Simulation summary

Experiment gives In2Te5 (phase not stated) a formation enthalpy of -45.8 kcal/mol (298 K). DFT (PBEsol) predicts that In2Te5 (I4/m) has a formation energy of -0.2 eV atom⁻¹.
rev-vdW-DF2 gives Sn2Ge2SeS2Te (Pm) a mean separation ⟨d⟩ between selenium and its 3 closest neighbors of 2.720 angstrom and a mean separation ⟨d⟩ between sulfur and its 3 closest neighbors of 2.573 angstrom.
DFT (PBE) gives the (11-20) surface of Ga4P2AsSb (R3m) (8.1 Å thin film) an ionization potential of 5.0 eV.
DFT (PBE) predicts that ScMnNi2P2 (Pmc21) (remark: doubtful: it includes the strain energy of another functional's geometry) has a formation energy of -0.8 eV atom⁻¹.